Calculated properties

- bare Cu(111) surface, ordered monolayer of the phosphonic acid C8H19O3P (R-PO(OH)2 → RPO3* + H2, R = octyl), molecules packed at 5.21 per nm², 2 to a cell: optB88-vdW on rev-vdW-DF2 geometries (remark: not checked against measurements; noisy by about 0.05 eV) WF of the uncoated surface 5.08 eV